Simulation summary

rev-vdW-DF2 run on H–Ge(100)(2×1) with one Ge–H bond per dimer atom, band of the N-C stretch of CH3 bonded to N (mixed with the C-C stretch of CH3 bonded to C; the lower in wavenumber of 2 such; 3 modes per cell) at the reacting site after the step Ge-H* + Hf(NEtMe)4 → Ge-Hf(NEtMe)3* + HNEtMe, 1.3 nm² cell (remark: not checked against measurements; the product may have lower forms) finished: IIR per cell (E ⊥ surface) = 15 km/mol
TASK on r2SCAN geometries run on diamond (Fd-3m structure) in which indium substitutes for 3.12% of the carbon atoms (5.5×10²¹ impurities per cubic centimeter), periodic array of neutral dopants, at the undoped r2SCAN lattice, no spin-orbit coupling (remark: not checked against measurements; its carriers are neither clearly free nor bound) finished: change in CBM energy due to doping, with the host atom cores as reference = 0.207 eV, unfolded weight at the conduction band edge Ec = 73 %, CBM weight on In = 5.2 %
RPBE on r2SCAN geometries run on Ta2C (P-3m1, #164), Ti_i migration (remark: not checked against measurements; a lower, disordered structure isn't counted) finished: migration energy in the (001) plane = 2.25 eV, upper bound on the 3D migration barrier = 3.13 eV, transition-state solution energy of Ti, highest saddle, vs. elemental bulk Ti = 9.00 eV
HSE run on monoclinic HfO2 (P21/c, #14), complex formed by substitutional Ta on the Hf site and substitutional Y on the Hf site (TaHf–YHf), charge +1, spin 1/2, about C1 symmetry, nucleus: O with 2 Hf at 2.14 to 2.15 Å and 1 Y at 2.37 Å, with the most spin finished: ¹⁷O isotropic hyperfine coupling constant = -44.5 MHz, ¹⁷O dipolar hyperfine coupling T (A∥ = a_iso + 2T) = -118 MHz, nuclear quadrupole coupling constant of ¹⁷O = -14.2 MHz, EFG asymmetry (Vxx − Vyy)/Vzz = 0.29, Voronoi atomic spin population ρ = 0.797 electrons, net s-electron spin within the atom's projector augmented-wave sphere = 0.011 electrons
GGA-PBEsol run on Co (P63/mmc, #194), in uniaxial strain normal to (11-20), lateral lattice held (remark: past the first instability in PBEsol) finished: total magnetization per 2-atom cell under 30% tensile strain = 3.66 Bohr magnetons, total magnetization per 2-atom cell under 33% tensile strain = 3.69 Bohr magnetons, total magnetization per 2-atom cell under 36% tensile strain = 3.72 Bohr magnetons, total magnetization per 2-atom cell under 39% tensile strain = 3.74 Bohr magnetons, total magnetization per 2-atom cell under 42% tensile strain = 3.75 Bohr magnetons, total magnetization per 2-atom cell under 45% tensile strain = 3.77 Bohr magnetons
RPBE//r2SCAN+rVV10 run on amorphous Si3N4 substrate covered with NH2 at 4.3 per nm² and NH at 4.3 per nm², etch step (*N)3Si(NH2) + HF(g) → (*N)3SiF + NH3(g) (HF replacing NH2, with a neighbouring group of the surface as the proton's relay), at the Si that starts bonded to N at 1.72, N at 1.75, N at 1.77 and N at 1.77 Å, whose 1.72 Å bond breaks, 1.16 nm² cell (remark: r2SCAN+rVV10 missed its lab check on barriers; its edge-sharing tetrahedra may be unusually reactive; one patch of a glass that a learned potential made; one site of one small amorphous model; the surface is metastable, as it has a lower form) finished: activation energy from the adsorbed state = 1.41 eV, ΔETS vs. isolated reactants = 0.77 eV, reverse activation barrier with respect to the adsorbed final state = 1.93 eV, overall Ea (max. rise from any state to a later one, incl. desorption) = 1.41 eV
r²SCAN run on HfSiO4 (I41/amd), Zr migration by the interstitial mechanism, path: the lowest for long-range travel along one line, charge +4 (remark: a rival form or path lies close; not checked against measurements) finished: ΔP_min, lowest principal value of the transition-state elastic dipole tensor less the orientational average of the ground-state one (P > 0 for expansion) = -21.3 eV, second-largest eigenvalue of the migration dipole tensor P_sad − ⟨Pgs⟩, ground state averaged over its orientations, positive sign for dilation = 7.0 eV, highest principal value of the activation elastic dipole tensor (saddle point minus orientation-averaged ground state, positive for expansion) = 12.1 eV
r²SCAN run on additional Ag atom in F-doped silica glass (SiOF) with 7% F, charge 0, mean over cells (remark: the glass is a bond-switching model) finished: Bader charge on the silver (Ag) atom at the migration transition state = 0.15 e, M_tot (migration transition state) = 1 Bohr magnetons, d_min(Ag–X), X = any atom, migration saddle point = 2.64 Å, elastic strain energy of the glass network at the migration transition state = 0.41 eV
DD-PBE0 on HSE06 geometries run on ZrHfO4 (Pc, #7), complex formed by substitutional W on the Hf site and interstitial O (W_Hf–O_i), polar orthorhombic phase, Hf and Zr in alternate (001) planes, charge -1, spin 1/2, about C1 symmetry, nucleus: W with 7 O at 1.85 to 2.24 Å, part of the defect and with the most spin (remark: transition-metal guests' couplings missed their lab check; the orbital term is left out, and may be large; the isotropic part lacks core polarization) finished: ¹⁸³W anisotropic HFCC (A∥ − A_iso)/2 = -34.4 MHz
harmonic transition-state theory on r2SCAN+rVV10//rev-vdW-DF2 run on elementary step CH2N* → HCN* + H* on RuSi(110) (CsCl structure, Ru/Si termination) precovered with 14.4 Si nm⁻², 0.97 nm² cell (remark: the same calculation in rev-vdW-DF2 missed its lab check on clean surfaces' barriers; the surface itself rearranges) finished: log10 of the reverse rate constant in s⁻¹ at 300 °C, per site at unit coverages = 3.5
harmonic transition-state theory on optB88-vdW//rev-vdW-DF2 run on dissociation of WOCl4* into WCl4* and O* on the Si-terminated (112) surface of tetragonal WSi2 precovered with 12.1 O atoms/nm², 1.24 nm² cell (remark: the same calculation in rev-vdW-DF2 missed its lab check on clean surfaces' barriers; the barrier may be far too high, as the path may not begin at the reactant's lowest pose; the surface itself rearranges; the layer rearranges into a higher form than its reference, and a lower one may exist; may include a further rebuilding of the surface; may be too fast, as any rise to the separated fragments isn't counted) finished: log10 of the reactive sticking coefficient at 300 °C, neglecting site blocking by the layer = -12.6
LDA on r2SCAN+rVV10 geometries run on short-circuited capacitor of orthorhombic Pca2_1 Hf0.5Zr0.5O2(001) with NbN(001) electrodes, 8 cation planes thick, ordered alloy, rock-salt NbN strained to fit the film, abrupt single-domain model, polarization counted from cubic fluorite (remark: the same calculation in r2SCAN+rVV10 missed its lab check; the electrode is strained by up to 6.6%; includes any change in the interface's bonding) finished: ΔφBn on switching P from pointing toward the electrode to pointing away from it = 1.11 eV